First-principles data

crystal; functional; remark; result
hexagonal Cr2AlC(0001) on hexagonal WS2(0001); r²SCAN+rVV10; this method failed a lab check: work of separation; ideal work of separation (W_sep) 1.81 J/m^2
Cmce BaSiN2(010) on I-42d CuGaSe2(110); r²SCAN+rVV10; -; "ideal work of separation (W_sep) 0.455 J/m^2; minimum distance across the interface d_min 3.39 angstrom; interfacial dipole shift -2.40 eV"
cubic FeNi3(111) on hexagonal WC(11-20); r²SCAN+rVV10; -; "ideal work of separation (W_sep) 4.46 J/m^2; minimum distance across the interface d_min 1.94 angstrom; junction contact potential 0.323 eV"
cubic GaSb(111)A on trigonal CaMg2As2(0001); r²SCAN+rVV10; -; "ideal work of separation (W_sep) 1.01 J/m^2; minimum distance across the interface d_min 2.57 angstrom; interfacial dipole shift 0.989 eV"
rock-salt GdSb(100) on fcc Cu(111); r²SCAN+rVV10; -; "ideal work of separation (W_sep) 1.93 J/m^2; minimum distance across the interface d_min 2.62 angstrom; junction contact potential -0.829 eV"
cubic RuAl(100) on monoclinic Y2Si2O7(110), lattice match 2; r²SCAN+rVV10; this method failed a lab check: work of separation; ideal work of separation (W_sep) 1.55 J/m^2
trigonal SrZn2As2(0001) on rhombohedral KPrS2(0001); r²SCAN+rVV10; -; "ideal work of separation (W_sep) 0.341 J/m^2; minimum distance across the interface d_min 3.31 angstrom; interfacial dipole shift 1.92 eV"
trigonal Ta2C(01-11) on fcc Au(111), lattice match 3; r²SCAN+rVV10; -; "ideal work of separation (W_sep) 2.86 J/m^2; minimum distance across the interface d_min 2.51 angstrom; junction contact potential -0.667 eV"